Computed values

When Mg3Pd (Pnma, no. 62) is calculated with r²SCAN, the imaginary part of the dielectric constant due to interband transitions at 3 eV is 3.6 and the imaginary part of the dielectric constant due to interband transitions at 5 eV is 2.6.
We ran r2SCAN+rVV10 on CsCaBr3 (I4/mcm, no. 140) and found that its Cs 5p orbital occupancy per atom is 6.0, its DOS-weighted average of E − E_VBM over occupied Cs 5p states is -6.41 eV, its Br 4p orbital occupancy per atom is 5.8 and its DOS-weighted average of E − E_VBM over occupied Br 4p states is -1.00 eV.
We ran HSE06 on LiAgPb2Br6 (R3, no. 146) and found that its calculated band gap with SOC is 3.11 eV and its calculated lowest direct bandgap including spin-orbit interaction is 3.11 eV.
When C9H27Ge4 (R-3, no. 148) is calculated with r2SCAN+rVV10, the DOS-weighted average of E − E_VBM over occupied H 1s states is -4.83 eV.